DFT results

Calculations on a complex of Nb substituting for Zr and Sr substituting for Zr in m-zirconia (charge 0, spin 1/2, about C1 symmetry, nucleus: Zr with 7 O at 1.98 to 2.49 Å, 2.1 Å from the atom with the most spin) with PBEsol on HSE06 geometries (remark: this charge is never the stable one; the isotropic part is numerically unsure by about 3 MHz; the isotropic part lacks core polarization) yield an isotropic component of the ⁹¹Zr hyperfine tensor of 10.1 MHz. Calculations on a complex of Ca substituting for Ga and Cd substituting for Ga in gallium nitride (charge +1, spin 3/2, about C1 symmetry, nucleus: Cd with 4 N at 2.12 to 2.17 Å, part of the defect, 4.01 Å from the atom with the most spin) with PBEsol on HSE06 geometries (remark: a state with opposed spins is lower; the ground state is unsure; the isotropic part lacks core polarization) yield a Fermi contact coupling constant of ¹¹¹Cd of 92.2 MHz and an anisotropic ¹¹¹Cd hyperfine coupling constant b (A∥ = a + 2b) of 0.69 MHz. Calculations on the gas-phase ligand exchange SiH(N(CH3)2)3 + Zn(C2H5)2 → SiH(CH2CH3)(N(CH3)2)2 + Zn(N(CH3)2)(C2H5) with PW6B95-D3(BJ)//ωB97X-D3(BJ) (remark: not checked against measurements) yield a 298 K reaction enthalpy of 31.1 kJ/mol. Calculations on an In atom (bonded to 5 O at 2.08 to 2.30 Å) in a-In–Ga–Zn–O with cation ratio In:Ga:Zn = 3:1:1 (defect-free, quenched sample 8) with LAK on r2SCAN geometries (remark: such values missed their lab check, which had only other elements; a learned potential made the glass) yield a C_Q(¹¹⁵In) of -244 MHz. With rev-vdW-DF2, we obtain for lone cesium atom on a free-standing one-layer 1H-NbS₂ membrane with one vacant S column (two S atoms missing) (where it lands, in a periodic sheet of 46 atoms) a work function on the side with the atom of 4.69 eV. With HSE, we obtain for Pt substituting for Ta in LiNbO3-type lithium tantalate (with the pure elements as reservoirs) (remark: a hybrid suits this metal reservoir poorly; not checked against measurements) an E_f(q = -1, EF = E_VBM) of 12.11 eV, an E_f(q = -2, EF = E_VBM) of 16.34 eV and an E_f(q = -3, EF = E_VBM) of 20.76 eV. With r2SCAN+rVV10 with spin–orbit coupling, we obtain for C on S's site beside C on S's site in the same plane in free-standing monolayer 2H-WS₂ (remark: such values missed their lab check) a charge-state transition level (0/-1) referenced to the VBM of 0.91 eV, a charge-state transition level (0/-1) under the CBM of 0.80 eV, an ε(0/-1) − E_vac of -4.81 eV, a charge-state transition level (-1/-2) referenced to the VBM of 2.11 eV, a charge-state transition level (-1/-2) under the CBM of -0.40 eV and an ε(-1/-2) − E_vac of -3.61 eV. Calculations on SiMe3(NMe2) adsorbed on hydroxylated MgO(111), with 13.1 bridging OH per nm² (coverage 1.09 per nm², intact) with HSE06-D3//r2SCAN+rVV10 (remark: not checked against measurements) yield a binding energy to the surface (negative if bound) of -0.80 eV.